Computed values

| compound | symmetry | system | method | magnetization M [μB per atom] | experimental value |
|---|---|---|---|---|---|
| Al3 Cu1 Ti2 | R-3m | +2.25% biaxial strain parallel to (11-20) | PBEsol+SOC | 0.10 | - |
| B2 Fe3 Pd1 | Fmm2 | - | LDA | 1.02 | - |
| Fe1 Ni3 | I4/mmm | - | LDA | 1.15 | Fe1 Ni3 (Cu3Au type, Pm-3m): saturation moment per atom = 1.2 μB (0 K, ordered state) |
| F2 Mn2 O1 Se2 Sr2 | I4/mmm | - | vdW-DF2 | 0.00 | - |